formula; space group; system; method; remark; work function [eV]
NbMnAs2 (11-20); P-3m1; 6.8 Å thick film; PW91; -; 4.54
GaSe; -; neutral gallium vacancy in a sheet, supercell of 32 atoms; PBEsol; doubtful; 5.54
VPBr; P63mc; atomically thin sheet, layer number N = 1; LDA; doubtful; 5.40
ordered CuS0.5Te0.5; P4mm; atomically thin sheet, thickness of 4 layers; PBE+D3(BJ); doubtful; 4.83
ordered TiS0.5Se1.5; -; atomically thin sheet; LDA; doubtful; 5.59
Ag3Au; -; (0001) slab, roughly 10 angstroms thick; LDA; -; 4.96
Zn2Cu3 (001); Immm; 6.7 Å thick film; PBE; -; 4.35
Heusler AlAu2Mn (110); -; 6.8 Å thick film; PBE; -; 4.54
CaSb2; -; (010) slab, roughly 9 angstroms thick; PBE+U; -; 3.78
marcasite-type OsP2; Pnnm; (010) surface, 8.8 Å film; PBEsol; doubtful; 5.23
Hf3WO8; Cmmm; (100) surface, 10.2 Å film; LDA; -; 4.77
Al4C2Si (11-20); R-3m; 5.3 Å thick film; vdW-DF-cx; -; 4.15